First-principles data

- FeCoB2 in #11: PBE mean atomic volume 8 Å^3/atom
- rock-salt ZnTe: HSE03 calculated energy gap 0.0 eV [expt.: ZnTe (F-43m): band gap = 2.28 eV (298 K)]
- TiRuO3 in #161: PBE mean atomic volume 10 Å^3/atom
- ScH2F in #123: PBEsol directionally averaged hole effective mass (harmonic mean) 0.635 m₀